{"formula": "TlCdF₂Br", "sg": "P4mm", "xc": "r2SCAN+rVV10", "a-axis length [Å]": 4.220, "lattice parameter c [Å]": 6.623, "theoretical density [g/cm³]": 6.121, "nearest-neighbor distance averaged over all atoms [Å]": 2.403, "mean spacing of neighbouring layers [Å]": 6.623}
{"formula": "V6IrNi", "sg": "Pm-3", "case": "Co substituting for Ir, 1 in 4", "xc": "r2SCAN", "a-axis length [Å]": 4.682, "average distance from the impurity site to the 12 nearest atoms [Å]": 2.588, "atomic volume change ΔΩ/Ω_0 [%]": -1.168}
{"formula": "Ga₂AlSb₃", "sg": "Pmm2", "case": "substitutional Sn impurity at the Ga site (SnGa) (site 2 of 3), 1/8 substitution", "xc": "r2SCAN", "a-axis length [Å]": 4.376, "b-axis lattice constant [Å]": 13.27, "lattice parameter c [Å]": 6.189, "average distance from the impurity site to the 4 nearest atoms [Å]": 2.850, "atomic volume change ΔΩ/Ω_0 [%]": 3.140}
{"formula": "LaYO₃", "sg": "P6̄m2", "case": "substitutional Ba impurity at the La site (BaLa), 1/6 substitution", "xc": "r2SCAN", "a-axis length [Å]": 6.204, "lattice parameter c [Å]": 3.167, "average distance from the impurity site to the 6 nearest atoms [Å]": 2.584, "atomic volume change ΔΩ/Ω_0 [%]": 2.085}
{"formula": "RbLaTl₂Br₆", "sg": "R3", "xc": "HSE06", "a-axis length [Å]": 8.335, "lattice parameter c [Å]": 21.63}
{"formula": "In₂GaAlSb₄", "sg": "Amm2", "case": "substitutional Zn impurity at the In site (ZnIn), 1/8 substitution", "xc": "r2SCAN", "a-axis length [Å]": 4.463, "b-axis lattice constant [Å]": 8.940, "lattice parameter c [Å]": 12.66, "average distance from the impurity site to the 4 nearest atoms [Å]": 2.637, "atomic volume change ΔΩ/Ω_0 [%]": -1.574}
{"formula": "Pt₃Se₄Te₂", "sg": "R3", "case": "substitutional As impurity at the Te site (AsTe) (site 2 of 2), 1/8 substitution", "xc": "r2SCAN+D3(BJ)", "a-axis length [Å]": 6.641, "lattice parameter c [Å]": 15.32, "average distance from the impurity site to the 3 nearest atoms [Å]": 2.508, "atomic volume change ΔΩ/Ω_0 [%]": -1.647}
{"formula": "NbC", "sg": "P6₃/mmc", "case": "substitutional vanadium impurity at the Nb site (site 1 of 2), 1/24 substitution", "xc": "r2SCAN", "a-axis length [Å]": 3.145, "lattice parameter c [Å]": 15.62, "average distance from the impurity site to the 6 nearest atoms [Å]": 2.207, "atomic volume change ΔΩ/Ω_0 [%]": -0.720}
{"formula": "V5Al", "sg": "Cmmm", "xc": "r2SCAN", "a-axis length [Å]": 4.320, "b-axis lattice constant [Å]": 12.37, "lattice parameter c [Å]": 3.048, "theoretical density [g/cm³]": 5.744, "nearest-neighbor distance averaged over all atoms [Å]": 2.515, "separation of the closest pair of atoms [Å]": 2.483}
{"formula": "Pt₈Ge", "sg": "I4/mmm", "xc": "r2SCAN", "a-axis length [Å]": 8.290, "lattice parameter c [Å]": 3.983, "theoretical density [g/cm³]": 19.82, "nearest-neighbor distance averaged over all atoms [Å]": 2.724, "separation of the closest pair of atoms [Å]": 2.716}
{"formula": "Ag₄TiSe₄", "sg": "I4̄", "case": "substitutional Te impurity at the Se site (TeSe), 1/20 substitution", "xc": "PBEsol", "a-axis length [Å]": 6.090, "lattice parameter c [Å]": 11.66, "average distance from the impurity site to the 5 nearest atoms [Å]": 2.709, "atomic volume change ΔΩ/Ω_0 [%]": 0.804}
{"formula": "CdAlSbTe", "sg": "R3m", "case": "Bi substituting for Te, 1 in 7", "xc": "r2SCAN", "a-axis length [Å]": 4.453, "lattice parameter c [Å]": 22.44, "average distance from the impurity site to the 4 nearest atoms [Å]": 2.797, "atomic volume change ΔΩ/Ω_0 [%]": 0.421}
{"formula": "Ba₂SrMg", "sg": "P4mm", "xc": "r2SCAN", "a-axis length [Å]": 4.327, "lattice parameter c [Å]": 11.14, "theoretical density [g/cm³]": 3.078, "nearest-neighbor distance averaged over all atoms [Å]": 3.843, "separation of the closest pair of atoms [Å]": 3.630}
{"formula": "CaPd₆Bi", "sg": "P4/mmm", "xc": "PBEsol", "a-axis length [Å]": 4.064, "lattice parameter c [Å]": 8.072}
{"formula": "Hf₃ZrSSe₇", "sg": "P3m1", "xc": "r2SCAN+D3(BJ)", "a-axis length [Å]": 3.744, "lattice parameter c [Å]": 24.64}
{"formula": "Y8BiTe4Se3", "sg": "R-3m", "case": "S substituting for Se, 1 in 6", "xc": "r2SCAN", "a-axis length [Å]": 8.497, "lattice parameter c [Å]": 21.12, "average distance from the impurity site to the 6 nearest atoms [Å]": 2.705, "atomic volume change ΔΩ/Ω_0 [%]": -0.526}